Calculated properties

[GGA-PBEsol] TmAgTe2 (space group R-3m): V/N = 27.3 Å3/atom
[MACE-MPA-0 (machine-learned potential)] AgHgPS2O2 (space group C2): V/N = 20.6 Å3/atom
[r2SCAN+D3(BJ)] C6H6In2F2Se4 (space group P-1), at 1 GPa: V/N = 15.4 Å3/atom
[GGA-PBEsol] Ti4Mn2Ir4NiPtAl4 (space group I-42m): V/N = 13.5 Å3/atom
[MACE-MPA-0 (machine-learned potential)] Ta3Mn2Ni (space group Cmmm): V/N = 14.3 Å3/atom
[GGA-PBEsol] La4RhAu2In (space group R-3m), under an applied pressure of 1.5 GPa: V/N = 25.1 Å3/atom
[r²SCAN] KCd2Mg2As3 (space group R-3m): V/N = 25.8 Å3/atom
[r²SCAN] Cu2HgPbS3Se (space group P1), P1 order with 50% unlike pairs: V/N = 23.0 Å3/atom
[GGA-PBEsol] PbCd4S3Se2 (space group Imm2): V/N = 27.8 Å3/atom
[CHGNet 0.3.0 (machine-learned potential)] Ba3RhC3N3 (space group P6_3/m), under an applied pressure of 2 GPa: V/N = 20.2 Å3/atom
[r2SCAN+rVV10] Hf2WS2Se4 (space group P3m1): V/N = 23.2 Å3/atom
[r²SCAN] Ba6MgPbO2 (space group Fm-3m), ε_biax = +1% in the (001) plane: V/N = 34.3 Å3/atom